Formula; Space group; Case; Functional; Phonon-limited resistivity at 77 K by Ziman's formula in r2SCAN, with any correction for spin-orbit coupling [μΩ cm]
OsB (osmium monoboride); P-6m2, hexagonal; spin-orbit: if heavy; the Boltzmann equation for a metal (r2SCAN, scaled by Ziman's formula, with PBEsol's spin-orbit correction); 0.82
lanthanum zinc antimonide La2ZnSb4; P-4m2, tetragonal; spin-orbit: if heavy; the Boltzmann equation for a metal (r2SCAN, scaled by Ziman's formula, with PBEsol's spin-orbit correction); 9.08
ScHfB4; Pmma; spin-orbit: if heavy; the Boltzmann equation for a metal (r2SCAN, scaled by Ziman's formula, with PBEsol's spin-orbit correction); 0.46
titanium tungsten nitride TiWN2; P-6m2, hexagonal; spin-orbit: if heavy; the Boltzmann equation for a metal (r2SCAN, scaled by Ziman's formula, with PBEsol's spin-orbit correction); 1.83
intermetallic Li2Ir; P6/mmm, hexagonal; spin-orbit: if heavy; the Boltzmann equation for a metal (r2SCAN, scaled by Ziman's formula, with PBEsol's spin-orbit correction); 0.72
As1 In3 Te2; P-3m1, trigonal; spin-orbit: if heavy; the Boltzmann equation for a metal (r2SCAN, scaled by Ziman's formula, with PBEsol's spin-orbit correction); 3.18
intermetallic Pd5Ag3Au4; Pmm2, orthorhombic; -; the Boltzmann equation for a metal (r2SCAN, scaled by Ziman's formula, with PBEsol's spin-orbit correction); 0.78
intermetallic CaRhIr; Imma, orthorhombic; spin-orbit: if heavy; the Boltzmann equation for a metal (r2SCAN, scaled by Ziman's formula, with PBEsol's spin-orbit correction); 18.84
NaCl-type protactinium monocarbide; -; spin-orbit: if heavy; the Boltzmann equation for a metal (r2SCAN, scaled by Ziman's formula, with PBEsol's spin-orbit correction); 1.88
Sb2 Te1 Y3; Immm, orthorhombic; spin-orbit: if heavy; the Boltzmann equation for a metal (r2SCAN, scaled by Ziman's formula, with PBEsol's spin-orbit correction); 3.45
tantalum aluminum silicide TaAlSi; Fdd2, orthorhombic; spin-orbit: if heavy; the Boltzmann equation for a metal (r2SCAN, scaled by Ziman's formula, with PBEsol's spin-orbit correction); 2.62
intermetallic RbAuZn; P-3m1, trigonal; spin-orbit: if heavy; the Boltzmann equation for a metal (r2SCAN, scaled by Ziman's formula, with PBEsol's spin-orbit correction); 8.42
Ta3Mo4Re; P4/mmm; spin-orbit: if heavy; the Boltzmann equation for a metal (r2SCAN, scaled by Ziman's formula, with PBEsol's spin-orbit correction); 0.68
intermetallic YSn2; Cmcm, orthorhombic; spin-orbit: if heavy; the Boltzmann equation for a metal (r2SCAN, scaled by Ziman's formula, with PBEsol's spin-orbit correction); 4.41
scandium hafnium nitride ScHfN2; P4/mmm, tetragonal; -; the Boltzmann equation for a metal (r2SCAN, scaled by Ziman's formula, with PBEsol's spin-orbit correction); 0.79
tantalum niobium carbide TaNbC; P3m1, trigonal; spin-orbit: if heavy; the Boltzmann equation for a metal (r2SCAN, scaled by Ziman's formula, with PBEsol's spin-orbit correction); 2.72
In4As3Te; I-42m; -; the Boltzmann equation for a metal (r2SCAN, scaled by Ziman's formula, with PBEsol's spin-orbit correction); 8.85
intermetallic MgPd2Sn; Fm-3m, cubic; spin-orbit: if heavy; the Boltzmann equation for a metal (r2SCAN, scaled by Ziman's formula, with PBEsol's spin-orbit correction); 2.17
intermetallic Ir8ZnAl7; Pm-3m, cubic; spin-orbit: if heavy; the Boltzmann equation for a metal (r2SCAN, scaled by Ziman's formula, with PBEsol's spin-orbit correction); 0.31
ζ-Ta4C3; R-3m; spin-orbit: if heavy; the Boltzmann equation for a metal (r2SCAN, scaled by Ziman's formula, with PBEsol's spin-orbit correction); 3.10
MgIr8Al7; P4/mmm; -; the Boltzmann equation for a metal (r2SCAN, scaled by Ziman's formula, with PBEsol's spin-orbit correction); 0.27
lithium platinum germanide Li3Pt4Ge; R-3m, rhombohedral; spin-orbit: if heavy; the Boltzmann equation for a metal (r2SCAN, scaled by Ziman's formula, with PBEsol's spin-orbit correction); 0.93
Ge4 Rb1 Te4 Ti4; Cmmm, orthorhombic; spin-orbit: if heavy; the Boltzmann equation for a metal (r2SCAN, scaled by Ziman's formula, with PBEsol's spin-orbit correction); 3.56
Y5Bi4S; R-3m; spin-orbit: if heavy; the Boltzmann equation for a metal (r2SCAN, scaled by Ziman's formula, with PBEsol's spin-orbit correction); 14.71